Task: estimate the HSE06 hybrid DFT result for a magnesium–silicon defect pair (MgHf–SiHf) in o-HfO2 (#29) (charge -3, spin 1/2, about C1 symmetry, nucleus: Hf with 7 O at 2.08 to 2.21 Å, 3.3 Å from the atom with the most spin) (remark: the electron may be partly the host's own; the isotropic part lacks core polarization).
Answer: ¹⁷⁷Hf principal hyperfine coupling constant (smallest in magnitude) 7.47 MHz, hafnium-177 hyperfine interaction tensor eigenvalue with the middle absolute value 7.48 MHz and principal component of A(¹⁷⁷Hf) with the largest absolute value 9.36 MHz

Q: What does PBE0-D3(BJ)/SMD//B3LYP-D4 give for Si-O bond scission in Si(CH3)(OH)2-OSi(OH)3 (low-k OSG cluster model) by aqueous HF in the presence of HCl (reactants plus 3 explicit H2O, preformed etchant complex conc. 1 M, associative mechanism, alt. to lowest path found) (remark: this method missed its lab check)?
A: The Gibbs free energy of activation ΔG‡ at 25 °C for the greatest climb from the reactants or any previously reached minimum is 54.7 kJ/mol.

Task: estimate the ωB97X-D3(BJ) result for the product complex of the gas-phase abstraction Ir(Me-amd)(CO)2 + OH → Ir(CH3NC(CH3)NCH2)(CO)2 + H2O (doublet; Me-amd: N,N'-dimethylacetamidinate).
Answer: C-H bond length (bond that breaks during the reaction) 3.77 Å, carbon-hydrogen bond order from Mayer analysis for the bond that the reaction breaks 0.00, r(O–H) for the bond made in the reaction 0.97 Å and Mayer bond order (MBO) of the O–H bond created during the reaction 0.97

Task: estimate the HISS result for zirconium replacing gallium (ZrGa) in zinc-blende GaP (#216) (net magnetization 1 μB (q = 0), 2 μB (q = -1)) (remark: such values missed their lab check).
Answer: 0 K emission peak width (FWHM) for capture of a CBM electron by the 0 charge state 0.12 eV and emission FWHM at 0 K for hole capture in charge state -1 0.12 eV

Q: What does r²SCAN+rVV10 give for the reaction Zn* + F* + Hacnac(g) → Zn(acnac)* + HF(g) (acnac = 4-iminopent-2-en-2-olate) at a top Zn atom (originally bonded to 5 F) on ZnF2 (110) (cell area 1.65 nm²) (remark: not checked against measurements)?
A: The ΔE_uptake of the ligand is -0.63 eV.

Q: What does BEEF-vdW on rescaled rev-vdW-DF2 geometries give for Sc_Si in CoSi(100) (Co/Si-terminated, site depth 3.0 Å) (remark: the same calculation in rev-vdW-DF2 missed its lab check on pure metals; the clean slab may be magnetic)?
A: The ΔE_sub (Sc from Sc(s), Si to Si(s)) is 0.77 eV.

Q: What does RPBE on r²SCAN geometries give for Mg at an Ir site in a-Ir45Ta55 (sample mean, one value per site) (remark: the same calculation in r2SCAN missed its lab check; a learned potential made the glass; only 1 site gave a value; sites were chosen for an easy hop of the host's atom)?
A: The vacancy-hop activation energy relative to Ir self-diffusion (migration barrier difference minus binding energy) is 0.00 eV.

Task: estimate the r2SCAN meta-GGA result for an In atom (neighbours O at 2.06, 2.15 and 2.21 Å; nearest metal In at 3.29 Å; 2.86 Å from the defect) with the most spin in its sphere at an O vacancy holding one H (charge 0; as H on metal; the missing O was bonded to 2 In and 1 Ga; nearest metals Ga at 1.9 Å, In at 2.3 Å, In at 2.4 Å, In at 2.9 Å and Ga at 3.2 Å) in low-density a-InGaZnO4 model with ρ = 5.24 g·cm⁻³ (remark: not checked against measurements; a learned potential made the glass; this method's Ga and In couplings were 30 to 70% too small in two measured radicals; the isotropic part lacks core polarization; this form is never the stable one in HSE06).
Answer: A_iso(¹¹⁵In) 6609 MHz, ¹¹⁵In HFCC (smallest-magnitude principal component) 6554 MHz, middle eigenvalue of the In-115 hyperfine matrix (ordered by magnitude) 6562 MHz and principal ¹¹⁵In hyperfine coupling constant of greatest magnitude 6711 MHz

Task: estimate the PBE0-D3(BJ)/SMD//B3LYP-D4 result for the aqueous-phase reaction of H2O with Si(SiH3)(OH)2-SiH3 (Si cluster model) that breaks the Si-Si bond (microsolvated with 1 extra H2O, in neat H2O, associative (via adduct)) (remark: this method missed its lab check).
Answer: Gibbs free energy of activation ΔG‡ at 25 °C for the greatest climb from the reactants or any previously reached minimum 110.9 kJ/mol and base-10 logarithm of the per-bond Eyring rate (s⁻¹) in neat water at 25 °C -6.6

Task: estimate the r2SCAN meta-GGA result for fluorine incorporated in place of oxygen in an amorphous oxide of In, Ga and Zn in the atomic ratio 4:1:1 (net charge +1, threefold-coordinated fluoride, F–In distances 2.24, 2.32, 2.33 Å) (remark: a learned potential made the glass).
Answer: highest local vibrational mode frequency of the defect (harmonic, frozen host) 290 cm-1 and Bader effective charge of that F -0.80 e

Task: estimate the HSE06-D3(BJ)//r²SCAN+rVV10 with a CCSD(T) cluster correction result for the reaction O-SiH(NMe2)2* + MeOH → O-SiH(NMe2)(OMe)* + HNMe2 (co-reactant's ligand exchange; following O-H* + SiH(NMe2)3 → O-SiH(NMe2)2* + HNMe2; the grafted Si is bonded to one O of the surface) on α-cristobalite SiO2(101) with a single-silanol density of 4.9 nm⁻² (simulation cell of area 1.63 nm²) (remark: r2SCAN+rVV10 missed its lab check on barriers).
Answer: energy barrier relative to the adsorbed reactants 0.97 eV, ETS relative to the separated reactants 0.19 eV and back-reaction barrier from the surface-bound products 1.03 eV

Task: estimate the HSE06 hybrid DFT result for oxygen vacancy near the a-La2O3/a-HfO2 interface (site in the amorphous HfO2 film, 3.2 Å off interface 2, CN = 3 (Hf)) (remark: one site in one model; this method missed its lab check).
Answer: U_eff = E(q+1) + E(q−1) − 2E(q) at q = 0 0.59 eV and U_eff = E(q+1) + E(q−1) − 2E(q) at q = -1 0.16 eV